Calculated properties

gaseous SbCl3(py), name: trichloro(pyridine)antimony by G0W0@ωB97X-D3(BJ)//ωB97X-D3(BJ) (remark: not checked against measurements) -> ionisation energy of occupied level 20, counted from the highest, degenerate levels grouped 23.8 eV, ionisation energy of occupied level 21, counted from the highest, degenerate levels grouped 24.4 eV, ionisation energy of occupied level 22, counted from the highest, degenerate levels grouped 25.0 eV, ionisation energy of occupied level 23, counted from the highest, degenerate levels grouped 25.3 eV, ionisation energy of occupied level 24, counted from the highest, degenerate levels grouped 25.9 eV, ionisation energy of occupied level 25, counted from the highest, degenerate levels grouped 29.9 eV
gaseous ZnEt2(PMe3), name: diethyl(trimethylphosphine)zinc by G0W0@ωB97X-D3(BJ)//ωB97X-D3(BJ) (remark: not checked against measurements) -> ionisation energy of occupied level 20, counted from the highest, degenerate levels grouped 19.1 eV, ionisation energy of occupied level 21, counted from the highest, degenerate levels grouped 23.0 eV, ionisation energy of occupied level 22, counted from the highest, degenerate levels grouped 24.7 eV
gaseous GaCl2(OCH2CF3), name: dichloro(2,2,2-trifluoroethoxo)gallium by G0W0@ωB97X-D3(BJ)//ωB97X-D3(BJ) (remark: not checked against measurements) -> ionisation energy of occupied level 20, counted from the highest, degenerate levels grouped 25.3 eV, ionisation energy of occupied level 21, counted from the highest, degenerate levels grouped 25.5 eV, ionisation energy of occupied level 22, counted from the highest, degenerate levels grouped 28.1 eV, ionisation energy of occupied level 23, counted from the highest, degenerate levels grouped 28.1 eV, ionisation energy of occupied level 24, counted from the highest, degenerate levels grouped 31.9 eV, ionisation energy of occupied level 25, counted from the highest, degenerate levels grouped 38.9 eV
gaseous SbCl2(NEt2), name: dichloro(diethylamido)antimony by G0W0@ωB97X-D3(BJ)//ωB97X-D3(BJ) (remark: not checked against measurements) -> ionisation energy of occupied level 20, counted from the highest, degenerate levels grouped 24.3 eV, ionisation energy of occupied level 21, counted from the highest, degenerate levels grouped 24.6 eV, ionisation energy of occupied level 22, counted from the highest, degenerate levels grouped 25.0 eV, ionisation energy of occupied level 23, counted from the highest, degenerate levels grouped 28.0 eV